First-principles data

tetragonal (P42/nmc) Hf0.5Zr0.5O2 with Sr on 3.12% of the cation sites and compensating vacancies on 1.56% of the O sites, clamped to the polar phase's (111) plane at +3% biaxial strain, in its own lowest orientation, one quasi-random Zr16Hf15SrO63 cell / DFT (r2SCAN) (remark: not checked against measurements; the tetragonal cell is distorted, and is tetragonal only on average) / calculated energy band gap (counting any defect levels) 4.41 eV
perovskite SrTiO3 with 4 Ca for Sr in 8 formula units, one quasi-random cell, (110) film at -2% biaxial strain, space group Pm / DFT-LDA (remark: not checked against measurements; for one orientation of the dopants) / calculated energy band gap 2.18 eV
Lu-Ta co-doped m-Hf₀.₅Zr₀.₅O₂ (P21/c), 3.12 cat% Lu and 3.12 cat% Ta, σ = 0, single SQS configuration, Hf₁₅Zr₁₅LuTaO₆₄ / HSE06 on r2SCAN+rVV10 geometries (remark: not checked against measurements) / calculated energy band gap (counting any defect levels) 5.21 eV
tetragonal (P42/nmc) ZrO2 with Y on 12.5% of the cation sites and compensating vacancies on 3.12% of the O sites, with the dopants filling adjacent cation planes in turn, normal to the polar phase's b axis, stress-free, Zr28Y4O62 cell / hybrid DFT (HSE06) (remark: not checked against measurements; the tetragonal cell is distorted, and is tetragonal only on average) / calculated energy band gap (counting any defect levels) 5.53 eV
Gd-doped wurtzite AlN with Gd on 8.33% of cation sites, (0001) thin film, in-plane biaxial strain -2%, one Al₄₄Gd₄N₄₈ quasirandom supercell, homogeneous ferroelectric switching along the path through the planar h-BN-like configuration / HSE06 on r2SCAN+rVV10 geometries (remark: 4f levels left out) / calculated energy band gap (at the transition state) 3.80 eV
TiO₂ in the rutile structure with Al on 2 of the Ti sites and 1 O site left vacant in 16 formula units, lowest arrangement found, (101) film at 0% biaxial strain, space group Fmm2 / DD-PBE0 on r2SCAN+rVV10 geometries (remark: not checked against measurements; functionals give different space groups; for one orientation of the dopants) / calculated energy band gap 3.30 eV
perovskite-structured BaSnO₃, I4/mcm phase, (001) film, biaxial strain of -3% / HSE06 on r2SCAN+rVV10 geometries (remark: not checked against measurements) / calculated energy band gap 3.20 eV
zincblende AlN with 41.7% In cation substitution, σ = 0, single SQS configuration, Al₂₈In₂₀N₄₈ / HSE06 on r2SCAN+rVV10 geometries (remark: this method missed its lab check) / calculated energy band gap (counting any defect levels) 2.65 eV
3-layer stack of GaSe in AbbA BccB AbbA stacking, stacking listed bottom to top, anions in uppercase / HSE06 on r2SCAN+rVV10 geometries (remark: not checked against measurements) / calculated energy band gap 2.24 eV
tetragonal (P42/nmc) Hf₀.₂₅Zr₀.₇₅O₂ doped with 6.25 at.% Ge (cation basis), σ = 0, single SQS configuration, Zr₂₃Hf₇Ge₂O₆₄ / DFT (r2SCAN) (remark: not checked against measurements) / calculated energy band gap (counting any defect levels) 4.72 eV
monoclinic (P21/c) HfO₂ with Ta on 12.5% of cation sites and N on 6.25% of anion sites, σ = 0, single SQS configuration, Hf₂₈Ta₄O₆₀N₄ / hybrid DFT (HSE06) (remark: not checked against measurements) / calculated energy band gap (counting any defect levels) 4.65 eV
the 180° domain wall on (010) in polar orthorhombic (Pca21) HfO2, with the tetragonal pattern reversed and the polar layers in register, which is locally Pbca, at -1% biaxial strain across the polar axis / r2SCAN+rVV10 (remark: not checked against measurements) / calculated energy band gap (of a single domain, on the supercell's k-mesh) 4.99 eV / calculated energy band gap (with the walls, on the supercell's k-mesh) 4.91 eV / valence band maximum relative to that of a single domain -0.01 eV / conduction band edge energy referenced to the single-domain conduction band edge -0.09 eV
t-phase Hf₀.₂₅Zr₀.₇₅O₂ (P42/nmc) with 6.25% Ba (cation-site basis) and 3.12% compensating O vacancies (O-site basis), σ = 0, single SQS configuration, Zr₂₃Hf₇Ba₂O₆₂ / hybrid DFT (HSE06) (remark: not checked against measurements; the tetragonal cell is distorted, and is tetragonal only on average) / calculated energy band gap (counting any defect levels) 5.63 eV
rhombohedral-stacked MoS₂ bilayer in the AbA BcB configuration, compressive normal stress of 1 GPa across the layers, letters run bottom to top, capital letters denote anions / DFT-LDA (remark: not checked against measurements) / calculated energy band gap 1.06 eV
Sc-doped wurtzite AlN with Sc on 41.7% of cation sites, (0001) film, in-plane biaxial strain +3%, a single quasi-random Al₂₈Sc₂₀N₄₈ configuration, best (lowest) unconstrained path found for reversing P in 48 f.u. / HSE06 on r2SCAN+rVV10 geometries / calculated energy band gap (at the transition state) 2.80 eV
tetragonal (P42/nmc) Hf₀.₅Zr₀.₅O₂ doped with 3.12 at.% C (cation basis), σ = 0, single SQS configuration, Zr₁₆Hf₁₅CO₆₄ / r2SCAN+rVV10 (remark: not checked against measurements; the tetragonal cell is distorted, and is tetragonal only on average) / calculated energy band gap (counting any defect levels) 4.62 eV